crystal & functional & shortest bond from adsorbate Co to surface Al [Å] & shortest bond from adsorbate Co to surface Co [Å] & shortest bond from adsorbate I to surface Co [Å] & shortest bond from adsorbate I to surface Al [Å] & Co-I bond length within the adsorbate [Å] \\
\hline
CoI2/CoAl(110) with mixed Al/Co termination & rev-vdW-DF2 & 2.32 & 2.62 & 2.66 & 3.12 & 2.53 \\